Calculated properties

LuTaS₂Se₂, nanosheet, +1% in-plane biaxial strain
functional: WC
calculated band gap: 0.00 eV

rhombohedral NaCuNb₂O₆ in No. 146
functional: AM05
calculated band gap: 0.93 eV